Relaxed structures from a DFT study of these cases:
- solid Fe(C5H4Cl)(C5H5) (C5H4Cl has SMILES Clc1cc[cH-]c1); molecular crystal, an ordered model of a disordered crystal
- gaseous Fe(C5H4Cl)(C5H5) (C5H4Cl has SMILES Clc1cc[cH-]c1); an ordered model of a disordered crystal

They can include metastable forms, forms that only their symmetry keeps from distorting, and reference structures, such as a clean host or a free molecule. Many lattices were held, and may come from another functional.

The crystal (Fe(C5H4Cl)(C5H5)), relaxed in rev-vdW-DF2 with the lattice free:
{"group": "P2_1/c", "cell": {"a": 7.454, "b": 11.227, "c": 20.289, "beta": 90.05}, "sites": [["C", "4e", 0.0441, 0.1741, 0.6653], ["C", "4e", 0.0711, 0.6811, 0.0266], ["C", "4e", 0.0827, 0.2032, 0.1515], ["C", "4e", 0.104, 0.6962, 0.5111], ["C", "4e", 0.1479, 0.1018, 0.6211], ["C", "4e", 0.1811, 0.6094, 0.9842], ["C", "4e", 0.2105, 0.2011, 0.0987], ["C", "4e", 0.2216, 0.1822, 0.3249], ["C", "4e", 0.2344, 0.6918, 0.4594], ["C", "4e", 0.2472, 0.7411, 0.6929], ["C", "4e", 0.2516, 0.179, 0.5794], ["C", "4e", 0.2754, 0.2166, 0.8633], ["C", "4e", 0.2815, 0.6882, 0.9425], ["C", "4e", 0.2873, 0.6555, 0.2317], ["C", "4e", 0.3237, 0.0826, 0.3482], ["C", "4e", 0.3587, 0.6454, 0.7157], ["C", "4e", 0.4093, 0.2478, 0.4102], ["C", "4e", 0.424, 0.6869, 0.2782], ["C", "4e", 0.4389, 0.1228, 0.4004], ["C", "4e", 0.4687, 0.6901, 0.7683], ["Cl", "4e", 0.1863, 0.0745, 0.8558], ["Cl", "4e", 0.3079, 0.073, 0.0668], ["Fe", "4e", 0.0132, 0.7145, 0.9304], ["Fe", "4e", 0.4881, 0.2164, 0.316], ["H", "4e", 0.025, 0.1485, 0.4372], ["H", "4e", 0.0253, 0.1254, 0.1756], ["H", "4e", 0.0372, 0.6199, 0.5334], ["H", "4e", 0.0508, 0.6423, 0.7978], ["H", "4e", 0.1249, 0.1834, 0.2847], ["H", "4e", 0.1452, 0.0049, 0.6181], ["H", "4e", 0.1538, 0.7361, 0.6517], ["H", "4e", 0.1833, 0.5125, 0.9824], ["H", "4e", 0.229, 0.5671, 0.2258], ["H", "4e", 0.2851, 0.6116, 0.4357], ["H", "4e", 0.3174, 0.5073, 0.8283], ["H", "4e", 0.3417, 0.1535, 0.5397], ["H", "4e", 0.3636, 0.5562, 0.6947], ["H", "4e", 0.3729, 0.6622, 0.9033], ["H", "4e", 0.427, 0.141, 0.7056], ["H", "4e", 0.4633, 0.569, 0.073], ["H", "4e", 0.477, 0.1943, 0.9453], ["H", "4e", 0.4851, 0.6274, 0.3142]]}

A free molecule (10 C, 1 Cl, 1 Fe and 9 H atoms), relaxed in rev-vdW-DF2:
21
pbc="F F F"
H 1.507 1.061 2.11
H 1.976 -1.507 1.372
H 1.13 2.524 -0.139
H 1.906 -1.625 -1.336
H 1.394 0.87 -2.27
H -1.273 -2.218 -1.227
H -1.203 -2.1 1.48
H -1.76 0.297 -2.166
H -1.647 0.488 2.22
Cl -2.173 2.547 -0.055
C 1.569 0.69 1.09
C 1.815 -0.668 0.699
C 1.379 1.465 -0.1
C 1.778 -0.73 -0.732
C 1.509 0.589 -1.225
C -1.431 -1.327 -0.623
C -1.394 -1.265 0.809
C -1.679 -0.008 -1.126
C -1.618 0.094 1.207
C -1.792 0.86 0.009
Fe 0.009 -0.034 0.001

A free molecule (10 C, 1 Cl, 1 Fe and 9 H atoms), relaxed in rev-vdW-DF2:
21
pbc="F F F"
H 1.22 2.403 0.836
H 1.665 0.111 2.218
H 1.256 1.806 -1.808
H 1.98 -1.897 0.431
H 1.73 -0.85 -2.061
H -2.032 1.928 -0.473
H -1.717 -0.082 -2.262
H -1.724 0.884 2.028
H -1.213 -2.374 -0.872
Cl -1.177 -2.173 2.234
C 1.415 1.424 0.404
C 1.654 0.214 1.135
C 1.435 1.109 -0.993
C 1.821 -0.848 0.189
C 1.685 -0.295 -1.126
C -1.841 0.884 -0.233
C -1.674 -0.179 -1.179
C -1.674 0.346 1.084
C -1.402 -1.386 -0.458
C -1.402 -1.052 0.935
Fe -0.004 0.026 -0.029
